formula	space group	system	functional	share of Te p at the bottom of a free layer's empty states [%]
PtTeS	P3m1, #156	orbitals: Pt S Te	r2SCAN+D4	32